DFT results

| Crystal | Case | Functional | Remark | Result |
|---|---|---|---|---|
| bare Ru(0001) | tetrakis(dimethylamido)hafnium adsorbed on a full inhibitor layer of N,N-dimethylaniline (bound by PhNMe2 → C8H10N* + ½ H2; 1.9 per nm²), 1.57 nm² cell | transition-state theory on r²SCAN+rVV10 | not checked against measurements; with estimated vibrations | Arrhenius activation energy of molecular desorption (250 °C) 0.82 eV; log10 of the prefactor of molecular desorption in s⁻¹ (250 °C) 19.1; log10 of the rate constant of molecular desorption in s⁻¹ (150 °C) 9.3; log10 of the rate constant of molecular desorption in s⁻¹ (250 °C) 11.2; log10 of the rate constant of molecular desorption in s⁻¹ (350 °C) 12.5 |
| methylated amorphous SiO2 with 2.8 × 10¹⁴ Si-CH3/cm² and 1.4 × 10¹⁴ OH/cm² (SiOCH model) | pinacolborane adsorbed, 1.45 nm² surface unit cell | transition-state theory on HSE06-D3(BJ)//r²SCAN+rVV10 | not checked against measurements; one patch of a glass that a learned potential made; the slab may have a lower form | Arrhenius activation energy of molecular desorption (250 °C) 0.71 eV; log10 of the rate constant of molecular desorption in s⁻¹ (150 °C) 8.9; log10 of the rate constant of molecular desorption in s⁻¹ (250 °C) 10.5; log10 of the rate constant of molecular desorption in s⁻¹ (350 °C) 11.6; log10 of the rate constant of molecular desorption in s⁻¹ (450 °C) 12.3 |
| amorphous HfO2 with 6.7 OH per 100 Å² of surface | bis(ethylcyclopentadienyl)ruthenium adsorbed on a full inhibitor layer of bis(dimethylamino)dimethylsilane (bound by SiMe2(NMe2)2 + H* → SiC4H12N* + C2H7N; 1.7 per nm²), 1.19 nm² surface unit cell | transition-state theory on r²SCAN+rVV10 | not checked against measurements; one patch of a glass that a learned potential made; with estimated vibrations | Arrhenius activation energy of molecular desorption (250 °C) 0.68 eV; log10 of the prefactor of molecular desorption in s⁻¹ (250 °C) 18.2; log10 of the rate constant of molecular desorption in s⁻¹ (150 °C) 10.1; log10 of the rate constant of molecular desorption in s⁻¹ (250 °C) 11.7; log10 of the rate constant of molecular desorption in s⁻¹ (350 °C) 12.7 |
| amorphous TiO2 with 4.1 OH per 100 Å² of surface | HfCl4 adsorbed on a full inhibitor layer of ethanol (bound by EtOH + OH* → C2H5O* + H2O; 4.1 per nm²), less one molecule per cell,, 1.46 nm² surface unit cell | transition-state theory on rev-vdW-DF2//r²SCAN+rVV10 | not checked against measurements; one patch of a glass that a learned potential made; with estimated vibrations | Arrhenius activation energy of molecular desorption (250 °C) 1.72 eV; log10 of the rate constant of molecular desorption in s⁻¹ (150 °C) -2.7; log10 of the rate constant of molecular desorption in s⁻¹ (250 °C) 1.2; log10 of the rate constant of molecular desorption in s⁻¹ (350 °C) 3.9 |
| bare tungsten(110) | MoCl5 adsorbed on a full inhibitor layer of hexanethiol (bound by HexSH → C6H13S* + ½ H2; 6.1 per nm²), 1.48 nm² surface unit cell | transition-state theory on rev-vdW-DF2//r²SCAN+rVV10 | not checked against measurements; each molecule is taken to wait as the bound ion; the adsorbed precursor is ionized, so this holds only at about one per cell; with estimated vibrations | Arrhenius activation energy of molecular desorption (400 °C) 0.96 eV; log10 of the rate constant of molecular desorption in s⁻¹ (250 °C) 7.6; log10 of the rate constant of molecular desorption in s⁻¹ (400 °C) 9.7; log10 of the rate constant of molecular desorption in s⁻¹ (550 °C) 11.0 |
| bare copper(111) | RuO4 adsorbed on a full inhibitor layer of (dimethylamino)dimethyl(octyl)silane (bound by SiMe2(nOct)(NMe2) → SiC12H28N* + ½ H2; 1.3 per nm²), 1.48 nm² surface unit cell | transition-state theory on r²SCAN+rVV10 | not checked against measurements; with estimated vibrations | Arrhenius activation energy of molecular desorption (250 °C) 4.00 eV; log10 of the prefactor of molecular desorption in s⁻¹ (250 °C) 17.0; log10 of the rate constant of molecular desorption in s⁻¹ (150 °C) -30.6; log10 of the rate constant of molecular desorption in s⁻¹ (250 °C) -21.5; log10 of the rate constant of molecular desorption in s⁻¹ (350 °C) -15.3 |
| amorphous Al2O3 with 7.2 OH per nm² | MoOCl4 adsorbed on a full inhibitor layer of acetylacetone (enol) (bound by Hacac + OH* → C5H7O2* + H2O; 3.6 per nm²), 1.11 nm² cell | transition-state theory on r²SCAN+rVV10 | not checked against measurements; one patch of a glass that a learned potential made; the adsorbed precursor is ionized, so this holds only at about one per cell; the slab has a lower form; with estimated vibrations | Arrhenius activation energy of molecular desorption (400 °C) 0.78 eV; log10 of the prefactor of molecular desorption in s⁻¹ (400 °C) 16.6; log10 of the rate constant of molecular desorption in s⁻¹ (250 °C) 9.0; log10 of the rate constant of molecular desorption in s⁻¹ (400 °C) 10.7; log10 of the rate constant of molecular desorption in s⁻¹ (550 °C) 11.8 |
| TiN(111) with a full monolayer of O at the next-layer N lattice sites and 1/3 ML H bonded to O | (cyclopentadienyl)tris(dimethylamido)hafnium adsorbed, 0.93 nm² surface unit cell | transition-state theory on optB88-vdW//r²SCAN+rVV10 | not checked against measurements; crowded by its periodic images | Arrhenius activation energy of molecular desorption (250 °C) 1.55 eV; log10 of the rate constant of molecular desorption in s⁻¹ (150 °C) 2.9; log10 of the rate constant of molecular desorption in s⁻¹ (250 °C) 6.4; log10 of the rate constant of molecular desorption in s⁻¹ (350 °C) 8.8; log10 of the rate constant of molecular desorption in s⁻¹ (450 °C) 10.5 |
| a-Si3N4 surface bearing 4.3 NH2 groups and 4.3 NH groups per nm² | bis(ethylcyclopentadienyl)ruthenium adsorbed on a full inhibitor layer of CF3COOH (bound by CF3COOH + NH2* → C2O2F3* + NH3; 3.4 per nm²), 1.16 nm² surface unit cell | transition-state theory on r²SCAN+rVV10 | not checked against measurements; one patch of a glass that a learned potential made; the slab has a lower form; with estimated vibrations | Arrhenius activation energy of molecular desorption (250 °C) 0.67 eV; log10 of the prefactor of molecular desorption in s⁻¹ (250 °C) 18.2; log10 of the rate constant of molecular desorption in s⁻¹ (150 °C) 10.2; log10 of the rate constant of molecular desorption in s⁻¹ (250 °C) 11.8; log10 of the rate constant of molecular desorption in s⁻¹ (350 °C) 12.8 |
| bare molybdenum(110) | bis(cyclopentadienyl)dihydridomolybdenum adsorbed on a full inhibitor layer of (dimethylamino)trimethylsilane (bound by SiMe3(NMe2) → SiC5H14N* + ½ H2; 2.0 per nm²), 1.54 nm² surface unit cell | transition-state theory on r²SCAN+rVV10 | not checked against measurements; it binds more strongly between the inhibitors; rates may be too high at low temperature; with estimated vibrations | Arrhenius activation energy of molecular desorption (250 °C) 0.53 eV; log10 of the prefactor of molecular desorption in s⁻¹ (250 °C) 17.0; log10 of the rate constant of molecular desorption in s⁻¹ (150 °C) 10.7; log10 of the rate constant of molecular desorption in s⁻¹ (250 °C) 11.9; log10 of the rate constant of molecular desorption in s⁻¹ (350 °C) 12.7 |